compound, symmetry, theory, result
Zr3Ni12In, P4/mmm, r2SCAN meta-GGA, volume 12.8 Å3/atom
radium vanadium selenide RaVSe3, No. 36, r²SCAN+rVV10, net magnetization 0.090 T
P2Te2S9, No. 9, r2SCAN meta-GGA, "Eg (r2SCAN, no SOC) 1.48 eV"
strontium indium gallium selenide Sr2InGaSe5, No. 36, r²SCAN+rVV10, bulk modulus B0 45 GPa
BaAu10Bi intermetallic, No. 47, r2SCAN meta-GGA, interband imaginary permittivity ε″ at 3 eV 11; interband imaginary permittivity ε″ at 5 eV 5.5
C10H8Br2N2Zn, No. 2, r²SCAN+rVV10, conduction-band density-of-states effective mass 5.2 m0; CB effective density of states at room temperature 2.9e+20 cm^-3; energy difference between the first and second conduction bands 0.03 eV; hole mass 4.9 m0; valence band DOS mass 9.6 m0; NV (300 K) 7.5e+20 cm^-3
MgIn3Ga3 intermetallic, No. 148, r2SCAN meta-GGA, volume 21.7 Å3/atom
half-Heusler LuPtSb, F-43m, r2SCAN meta-GGA, E above hull 0.0 meV per atom; atomisation energy per atom 5.50 eV atom⁻¹; density 11.93 g/cm³; formation enthalpy with spin-orbit coupling -1.298 eV atom⁻¹
C13H12N4O7, No. 2, r²SCAN+rVV10 shifted to the HSE06 gap, refractive index in the long-wavelength limit 1.86; ε∞ 3.45; refractive index n (λ = 589 nm) 1.97; zero-frequency electronic birefringence Δn(0) 0.617; birefringence at a wavelength of 589 nm 0.773; Abbe number (νd) 7.6
RbCO3, No. 15, HSE06 hybrid DFT, calculated electronic band gap 6.81 eV
calcium lanthanum gold telluride CaLaAuTe3, No. 63, r²SCAN+rVV10, Vzz at the Ca nucleus -1.24 ×10²¹ V/m²; Ca quadrupolar asymmetry parameter ηQ 0.51; magnitude of e²qQ/h at the Ca site 1.22 MHz; frequency of the uppermost Ca NQR line 0.255 MHz; Vzz at the La nucleus -2.04 ×10²¹ V/m²; La quadrupolar asymmetry parameter ηQ 0.66
magnesium vanadium oxide MgVO3, No. 63, r²SCAN+U, average Bader volume of Mg 5.0 Å^3; average Bader volume of V 8.0 Å^3; average Bader volume of O 17.9 Å^3
zirconium palladium nitride Zr2PdN, No. 63, r2SCAN meta-GGA, interband imaginary permittivity ε″ at 0.5 eV 39; interband imaginary permittivity ε″ at 0.75 eV 31; interband imaginary permittivity ε″ at 1 eV 28; interband imaginary permittivity ε″ at 1.25 eV 23; interband imaginary permittivity ε″ at 1.5 eV 21; interband imaginary permittivity ε″ at 2 eV 21
strontium iridium platinum nitride Sr2IrPtN, No. 123, r2SCAN meta-GGA, unscreened free-carrier plasma energy ħω_p 4.18 eV; minimum unscreened plasma energy over polarizations 0.95 eV; lowest plasmon energy 9.35 eV; −ε1/ε2 at 633 nm 0.12; αs (opaque sample) 45 %; visible light transmittance of a 10 nm film 37 %
HfPSe, No. 129, r²SCAN+rVV10, electron occupation of the 5d subshell per hafnium atom 3.0; electron occupation of the 3p subshell per phosphorus atom 3.4; electron occupation of the 4p subshell per selenium atom 4.5; normalized first moment of the occupied Se 4p projected density of states about EF -4.18 eV
francium manganese phosphide FrMnP, No. 129, r²SCAN+rVV10, E above hull 0.0 meV per atom; density 6.11 g/cm³; formation enthalpy with spin-orbit coupling -0.651 eV atom⁻¹
yttrium magnesium nickel oxide Y2MgNiO6, No. 148, r²SCAN+U, "hole eff. mass (ab plane) 2.8 m0; m*h,∥c 0.77 m0"
Rh3Zn2 intermetallic, No. 123, r2SCAN meta-GGA, calculated electronic band gap 0.00 eV
Hf2FeAg intermetallic, No. 123, r2SCAN meta-GGA, nearest-neighbour bond length d(Hf–Fe) 2.73 Å; nearest-neighbour bond length d(Hf–Ag) 2.99 Å
Ba2RhPt intermetallic, No. 38, r2SCAN meta-GGA, Fermi-level density of states g(EF) in the presence of SOC 0.56 per eV per atom
GaV4GeN2, No. 187, r2SCAN meta-GGA, reflectance at 450 nm 47 %; reflectance at 550 nm 49 %; reflectance at 633 nm 49 %; reflectance at 650 nm 51 %
BiCa2Sr2SbO, No. 107, HSE06 hybrid DFT, calculated min. direct gap 1.47 eV; calculated band gap with SOC 0.89 eV; calculated direct band gap with SOC 1.00 eV
C8H16N2O3, No. 2, r²SCAN+rVV10, electron effective mass m* 3.90 m0
InSb4Te7, P-3m1, r²SCAN+rVV10, bulk modulus B0 34 GPa